Relaxed structures from a DFT study of an O vacancy near the interface of orthorhombic HfO2(100) on amorphous Al2O3

They can include metastable forms and reference structures, such as a clean host or a free molecule. Learned potentials proposed many of the starting structures, and made any amorphous part.

A periodic cell (Al108Hf100O361, charge +1, net moment 1 μB), relaxed in HSE06:
569
Lattice="11.312 11.2991 0 -11.2096 11.2991 0 0 0 24.4026" pbc="T T T"
O 7.145 15.246 0.026
O 3.612 8.145 0.112
O -7.647 8.152 0.115
O 7.492 8.632 0.106
O -3.76 8.667 0.111
O -6.759 10.737 0.089
O 4.486 10.742 0.096
O -5.035 12.899 0.075
O 6.221 12.9 0.081
O 1.38 3.385 0.16
O -2.662 6.09 0.161
O 1.407 14.698 0.159
O -6.524 15.77 0.235
O 4.736 15.78 0.232
O -2.59 17.337 0.278
O -1.198 10.027 0.373
O -1.17 21.316 0.39
O -0.16 6.439 0.525
O -9.435 10.95 0.527
O 1.818 10.947 0.532
O -2.203 13.456 0.507
O 9.025 13.471 0.523
O -0.102 17.762 0.514
Hf -4.847 11.076 0.923
Hf 6.39 11.086 0.942
Hf 4.196 17.673 1.05
Hf -2.428 4.23 1.133
Hf 4.133 6.363 1.051
Hf -9.295 12.946 1.125
Hf 1.955 12.954 1.107
Hf -2.359 15.447 1.082
Hf -0.189 8.302 1.206
Hf -0.148 19.609 1.254
Hf 1.072 5.046 1.415
Hf 1.131 16.38 1.415
Hf -3.724 7.192 1.496
Hf -7.998 9.707 1.459
Hf 3.248 9.693 1.456
Hf -1.34 11.885 1.545
Hf 9.886 11.901 1.546
Hf 5.574 14.341 1.457
Hf -5.653 14.355 1.454
Hf -3.686 18.503 1.495
O -7.422 13.107 1.811
O 3.811 13.114 1.82
O -3.105 10.9 1.962
O 8.137 10.88 1.97
O -0.658 4.028 2.08
O 1.551 8.548 2.069
O -0.655 15.454 2.135
O 1.606 19.875 2.076
O 6.002 6.081 2.217
O -5.347 6.157 2.223
O -1.819 7.903 2.407
O -1.812 19.046 2.448
O 0.426 1.116 2.481
O 2.812 5.613 2.518
O -6.148 10.216 2.459
O 5.086 10.186 2.463
O 0.491 12.461 2.48
O 7.35 14.707 2.548
O 2.865 16.942 2.52
O -3.852 14.852 2.568
O 3.882 7.947 2.702
O -7.381 7.986 2.714
O 6.099 12.511 2.677
O -5.114 12.567 2.674
O 1.63 3.364 2.765
O -2.913 5.647 2.778
O -0.705 10.242 2.849
O 1.661 14.709 2.758
O -0.671 21.456 2.842
O 0.412 6.354 3.119
O -4.16 8.513 3.108
O 7.085 8.506 3.108
O -8.587 10.902 3.132
O 2.665 10.878 3.136
O 0.476 17.704 3.112
O 9.429 13.034 3.224
O -1.825 13.074 3.197
O -6.336 15.201 3.225
O 4.934 15.231 3.225
Hf -2.474 9.619 3.686
Hf 8.757 9.615 3.707
Hf 4.386 11.946 3.704
Hf -6.845 11.955 3.694
Hf -0.156 2.87 3.761
Hf -4.676 5.115 3.845
Hf 2.124 7.396 3.769
Hf -0.096 14.185 3.763
Hf 2.196 18.714 3.773
Hf -4.728 16.399 3.923
Hf 3.053 4.061 4.111
Hf -1.401 6.336 4.067
Hf -5.929 8.628 4.084
Hf 5.306 8.648 4.083
Hf -10.443 10.841 4.088
Hf 0.823 10.85 4.103
Hf -3.643 13.134 4.081
Hf 7.585 13.138 4.069
Hf 3.118 15.377 4.103
Hf -1.31 17.636 4.1
O 0.956 8.812 4.646
O -3.539 11.079 4.626
O 7.702 11.063 4.627
O -8.025 13.307 4.632
O 3.216 13.316 4.619
O -1.265 15.618 4.649
O -1.286 4.304 4.664
O -5.817 6.585 4.698
O 5.39 6.609 4.674
O 1.014 20.112 4.66
O 0.164 1.284 5.111
O 2.417 5.815 5.12
O -2.066 8.082 5.071
O -6.572 10.372 5.1
O 4.678 10.38 5.112
O 0.212 12.594 5.109
O 2.463 17.123 5.12
O -2.013 19.381 5.087
O -4.281 14.812 5.187
O 6.967 14.837 5.173
O -5.416 12.595 5.34
O 5.839 12.601 5.34
O -3.16 17.117 5.286
O 1.316 3.536 5.384
O -3.187 5.811 5.356
O -7.699 8.098 5.356
O 3.539 8.111 5.351
O -0.914 10.333 5.413
O 10.337 10.338 5.407
O 1.35 14.847 5.375
O -0.185 6.547 5.815
O -4.656 8.835 5.802
O 6.594 8.833 5.793
O -9.184 11.045 5.83
O 2.079 11.057 5.839
O -2.387 13.331 5.825
O 8.85 13.325 5.823
O -6.844 15.606 5.812
O 4.366 15.586 5.839
O -0.143 17.844 5.805
Hf -2.549 4.073 6.393
Hf 4.197 6.357 6.393
Hf -0.293 8.597 6.379
Hf -4.772 10.864 6.371
Hf 6.483 10.87 6.377
Hf -9.265 13.075 6.384
Hf 1.995 13.09 6.382
Hf -2.499 15.374 6.389
Hf 4.27 17.644 6.388
Hf -0.241 19.915 6.386
Hf 0.957 5.12 6.719
Hf -3.52 7.392 6.702
Hf -8.005 9.661 6.728
Hf 3.248 9.666 6.736
Hf -1.262 11.907 6.717
Hf 9.992 11.915 6.711
Hf -5.736 14.155 6.737
Hf 5.524 14.164 6.733
Hf 1.028 16.42 6.725
Hf -3.47 18.698 6.695
O -5.203 6.233 7.247
O 6.058 6.23 7.22
O -0.726 3.961 7.295
O 1.53 8.547 7.29
O -2.973 10.777 7.302
O 8.285 10.772 7.298
O -7.442 13.004 7.291
O 3.818 12.999 7.286
O -0.674 15.265 7.284
O 1.584 19.843 7.288
O 0.466 1.115 7.717
O 2.735 5.643 7.693
O -1.756 7.927 7.744
O 0.522 12.417 7.716
O -3.961 14.702 7.745
O 7.297 14.703 7.748
O 2.795 16.947 7.701
O -1.703 19.226 7.743
O -6.212 10.171 7.775
O 5.048 10.167 7.779
O -2.785 16.951 7.93
O 1.611 3.373 8.027
O -2.836 5.647 7.961
O -7.364 7.922 7.969
O 3.893 7.919 7.966
O -0.641 10.16 8.004
O -5.082 12.443 8.006
O 6.178 12.442 8.002
O 1.664 14.681 8.018
O -0.59 21.458 7.998
O 0.396 6.26 8.447
O -4.097 8.476 8.448
O 7.162 8.472 8.437
O 0.448 17.562 8.437
O -8.561 10.758 8.489
O 2.7 10.756 8.497
O 9.43 13.05 8.475
O -1.829 13.05 8.476
O -6.313 15.263 8.471
O 4.95 15.258 8.479
Hf -0.189 2.847 9.024
Hf -4.651 5.132 8.99
Hf 2.121 7.355 8.984
Hf -6.829 11.87 9.026
Hf 4.43 11.874 9.026
Hf -0.139 14.147 9.018
Hf -4.602 16.432 8.977
Hf 2.179 18.657 8.983
Hf -2.431 9.672 9.052
Hf 8.829 9.673 9.051
Hf -1.41 6.36 9.339
Hf -10.426 10.768 9.286
Hf 0.833 10.767 9.29
Hf -1.358 17.661 9.331
Hf 3.096 3.989 9.351
Hf -5.884 8.538 9.386
Hf 5.376 8.54 9.385
Hf -3.629 13.133 9.407
Hf 7.63 13.136 9.406
Hf 3.15 15.293 9.353
O -5.908 6.498 9.813
O 5.353 6.498 9.801
O 0.941 8.761 9.909
O -8.02 13.25 9.919
O 3.236 13.253 9.915
O 0.992 20.061 9.905
O -1.229 4.335 9.982
O -3.568 11.111 9.959
O 7.691 11.111 9.954
O -1.185 15.635 9.969
O 2.443 5.72 10.219
O 2.489 17.021 10.222
O 0.197 1.195 10.28
O 0.247 12.496 10.277
O -4.226 14.879 10.326
O 7.034 14.875 10.336
O -1.995 8.09 10.394
O -1.943 19.389 10.389
O -3.229 5.857 10.515
O -6.532 10.303 10.481
O 4.728 10.303 10.482
O -3.178 17.159 10.5
O -7.745 8.034 10.629
O 3.518 8.033 10.625
O -0.985 10.387 10.6
O 10.274 10.387 10.596
O 1.307 3.465 10.694
O -5.489 12.633 10.682
O 5.769 12.633 10.68
O 1.354 14.767 10.688
O -4.524 8.854 10.998
O 6.741 8.855 10.988
O -2.365 13.32 11.15
O 8.897 13.318 11.149
O -0.192 6.585 11.172
O -9.165 10.884 11.172
O 2.096 10.886 11.175
O -6.873 15.526 11.204
O 4.385 15.527 11.205
O -0.143 17.883 11.163
Hf -9.341 12.859 11.495
Hf 1.918 12.861 11.493
Hf -2.669 4.14 11.627
Hf 4.084 6.26 11.596
Hf -0.246 8.711 11.626
Hf -2.62 15.44 11.619
Hf 4.136 17.561 11.6
Hf -0.194 20.01 11.622
Hf -4.77 10.815 11.678
Hf 6.491 10.816 11.675
Hf 0.795 5.029 11.882
Hf -3.418 7.384 11.939
Hf 0.849 16.331 11.878
Hf -3.366 18.683 11.933
Hf -7.884 9.511 12.089
Hf 3.377 9.51 12.088
Hf -1.243 11.907 12.148
Hf 10.02 11.908 12.148
Hf -5.894 14.03 12.189
Hf 5.369 14.031 12.188
O -5.379 6.79 12.326
O 5.882 6.794 12.317
O -0.859 4.09 12.635
O -0.808 15.39 12.626
O 2.362 5.896 12.707
O -2.868 10.631 12.671
O 8.392 10.631 12.67
O -7.81 13.259 12.727
O 3.45 13.262 12.723
O 2.413 17.196 12.708
O 1.494 8.501 12.759
O 1.543 19.798 12.759
O 0.396 1.625 12.902
O 0.445 12.925 12.9
O -4.124 14.682 12.934
O 7.139 14.679 12.939
O -2.961 5.682 13.069
O -1.617 8.056 13.098
O 5.195 9.774 13.15
O -0.201 10.307 13.083
O -2.911 16.981 13.06
O -1.564 19.354 13.094
O -0.151 21.605 13.081
O -6.07 9.781 13.153
O -5.111 12.225 13.179
O 6.145 12.222 13.176
O -7.459 7.688 13.392
O 3.803 7.686 13.389
O -3.898 8.214 13.815
O 7.365 8.212 13.81
O -1.869 1.94 13.89
Al -0.335 2.954 13.924
O 1.364 3.853 13.879
Al -5.655 7.758 13.868
Al 5.606 7.763 13.862
O -8.409 10.406 13.871
O 2.857 10.406 13.871
O -1.821 13.242 13.889
Al -0.287 14.256 13.918
O 1.413 15.154 13.872
Al 2.103 7.134 14.015
Al 8.644 9.474 14.048
Al 2.153 18.434 14.016
Al -2.617 9.474 14.05
O -6.804 15.07 14.103
O 4.458 15.072 14.102
Al 1.188 9.881 14.166
Al -8.327 14.176 14.156
Al 2.933 14.18 14.151
Al 1.235 21.179 14.167
Al -3.325 14.012 14.335
Al 7.94 14.01 14.338
O 0.317 6.34 14.424
O 0.369 17.638 14.422
Al -3.602 5.722 14.712
Al -1.115 7.328 14.706
Al -3.55 17.024 14.705
Al -1.061 18.629 14.703
O -5.353 6.056 14.775
O 5.909 6.058 14.768
Al -4.84 11.636 14.806
Al 6.422 11.632 14.803
Al -7.067 9.916 14.975
Al 4.195 9.914 14.978
Al 4.461 5.142 15.169
O -3.506 10.522 15.233
O 7.754 10.517 15.234
Al 4.512 16.438 15.174
O 2.751 5.792 15.328
O 1.574 8.393 15.26
O 2.801 17.088 15.328
O 1.621 19.691 15.262
O -3.203 4.124 15.392
Al 0.969 4.939 15.374
O -1.264 9.022 15.371
O -3.155 15.426 15.39
Al 1.021 16.238 15.372
O -1.211 20.321 15.369
O -6.02 8.492 15.459
O 5.244 8.491 15.457
O -4.261 13.12 15.478
O 7.008 13.111 15.476
O -8.866 13.397 15.533
O 2.39 13.404 15.529
O -0.494 3.848 15.56
O -10.494 10.943 15.608
O 0.77 10.944 15.606
O -0.444 15.148 15.556
O -2.362 6.569 15.708
O -2.31 17.87 15.702
O -6.217 11.283 15.777
O 5.047 11.283 15.777
O -8.046 9.911 16.493
O 3.219 9.91 16.497
Al -9.546 12.192 16.487
Al 1.714 12.198 16.482
Al -1.926 3.983 16.627
Al -0.288 9.929 16.559
Al -1.874 15.282 16.623
Al -0.238 21.226 16.563
O 4.431 4.859 16.921
Al 2.201 8.607 16.918
Al -3.084 10.268 16.927
Al 8.176 10.269 16.93
O 4.478 16.158 16.926
Al 2.251 19.907 16.919
Al -5.169 8.112 16.962
Al 6.095 8.114 16.962
O -2.219 2.324 17.242
O 1.157 5.212 17.194
Al -3.92 13.287 17.169
Al 7.344 13.284 17.168
O -2.171 13.624 17.241
O 1.206 16.513 17.195
O -3.435 8.596 17.293
O 7.829 8.595 17.294
Al 2.911 5.637 17.447
O -4.638 6.433 17.401
O -1.485 10.864 17.421
O 9.775 10.862 17.427
Al 2.96 16.937 17.449
O -4.582 17.733 17.398
Al -6.933 10.956 17.462
Al 4.331 10.959 17.463
Al -2.736 6.856 17.638
Al -2.679 18.155 17.629
O 0.478 1.384 17.727
O 3.083 7.356 17.743
O -3.941 11.597 17.738
O 7.325 11.597 17.745
O 0.528 12.687 17.723
O 3.132 18.656 17.742
O 0.716 9.14 17.784
O -8.421 11.94 17.841
O 2.843 11.947 17.833
O 0.767 20.439 17.79
O -5.94 9.379 17.89
O 5.326 9.381 17.892
O -4.794 14.498 17.937
O 6.466 14.5 17.915
Al -5.293 16.144 17.882
Al 5.965 16.141 17.889
O -2.313 5.059 17.967
O -2.257 16.36 17.964
Al -1.185 1.208 18.161
O -0.975 7.129 18.232
Al -1.134 12.506 18.16
O -0.926 18.435 18.233
Al 0.211 5.829 18.571
Al 0.259 17.133 18.569
O -6.18 11.555 18.998
O 5.082 11.56 19
Al 1.693 12.388 19.146
Al -9.573 12.38 19.153
O 3.086 5.328 19.27
Al 0.041 8.312 19.278
O 3.141 16.63 19.272
Al 0.093 19.612 19.288
Al -4.343 11.389 19.45
O 1.205 6.977 19.468
Al 6.92 11.392 19.458
O 1.257 18.277 19.468
Al -6.293 9.21 19.578
Al 4.969 9.214 19.579
O -5.396 16.246 19.641
O -1.135 2.081 19.744
O 1.647 2.831 19.727
O -3.314 6.789 19.704
Al 3.041 7.224 19.727
O -1.082 13.392 19.736
O 1.705 14.14 19.715
O 5.875 16.24 19.651
O -3.262 18.08 19.716
Al 3.094 18.523 19.73
O -0.464 4.711 19.753
O -6.3 7.47 19.845
O 4.96 7.473 19.848
O -8.067 9.177 19.815
O 3.195 9.18 19.813
O -0.415 16.022 19.76
Al -2.268 5.121 19.934
Al -2.22 16.422 19.942
O -10.74 11.139 19.963
O 0.526 11.15 19.954
O -2.503 11.455 20.039
O -1.472 8.87 20.118
O 8.749 11.446 20.064
O -1.421 20.16 20.135
Al 3.021 3.868 20.213
Al 3.078 15.173 20.217
O -3.183 3.681 20.302
Al -4.988 6.454 20.323
Al 6.269 6.453 20.322
O -4.868 9.963 20.341
O 6.388 9.966 20.349
O -4.459 12.914 20.35
O -6.799 14.118 20.26
O 4.469 14.127 20.29
O -3.14 14.982 20.292
Al 0.055 3.174 20.388
Al -6.787 12.371 20.422
Al 4.482 12.378 20.426
O 6.8 12.918 20.354
Al 0.113 14.48 20.376
Al -4.987 14.666 20.38
Al 6.284 14.673 20.423
O -8.469 11.851 20.506
O 2.797 11.859 20.499
Al -1.055 10.553 20.643
Al -2.669 13.255 20.611
Al 8.591 13.251 20.628
Al -9.22 10.206 20.736
Al 2.041 10.215 20.726
Al 10.201 10.548 20.656
O 0.817 8.913 20.957
O 0.869 20.205 20.974
Al -2.392 7.67 21.122
Al -2.346 18.96 21.137
O -1.981 5.97 21.549
O -1.943 17.257 21.573
O 3.018 7.15 21.791
O 3.08 18.447 21.791
O 2.503 4.269 21.917
O 2.544 15.574 21.916
O -3.539 8.696 22.028
O 7.711 8.688 22.034
O -6.224 11.608 21.952
O 5.035 11.61 21.957
O 0.192 2.733 22.099
O -4.867 6.251 22.06
Al -4.954 10.259 22.087
Al 6.3 10.262 22.096
O 0.248 14.023 22.082
O -4.83 17.545 22.062
O -5.084 14.827 22.211
O 6.215 14.828 22.245
O 0.469 6.314 22.435
Al 0.281 8.07 22.385
O -8.497 10.064 22.413
O 2.758 10.077 22.408
O -1.001 10.533 22.396
O 10.256 10.514 22.411
O -2.548 13.354 22.387
O 8.725 13.352 22.402
O 0.52 17.622 22.432
Al 0.322 19.38 22.41
O -5.983 8.869 22.544
O 5.263 8.873 22.546
Al 2.13 5.873 22.632
Al 2.182 17.18 22.632
Al -7.68 8.522 22.789
Al 3.563 8.527 22.788
Al 1.768 2.96 22.891
O -1.426 7.956 22.885
Al 1.812 14.27 22.891
O -1.39 19.238 22.903
Al -4.691 7.763 23.098
Al 6.544 7.759 23.092
Al -7.577 11.44 23.096
Al 3.681 11.449 23.095
Al -1.242 5.976 23.273
Al -4.055 13.781 23.265
Al 7.254 13.799 23.328
Al -1.165 17.275 23.285
Al -1.131 2.452 23.413
Al -2.438 9.549 23.383
Al 8.818 9.542 23.389
O -3.859 10.841 23.383
O 7.391 10.82 23.407
O -8.49 12.897 23.399
O 2.767 12.907 23.399
Al -1.075 13.731 23.379
Al -5.204 16.265 23.366
Al 6.077 16.278 23.38
O -1.2 15.491 23.741
O -1.263 4.205 23.769
O 0.831 8.889 23.812
Al 0.275 10.63 23.783
O 0.859 20.187 23.848
Al 0.315 21.929 23.808
O -0.155 1.081 24.215
O -0.084 12.382 24.198
O -5.36 6.668 24.316
O 5.889 6.66 24.319
O 2.441 5.814 24.36
O -4.117 15.22 24.384
O 2.484 17.115 24.358
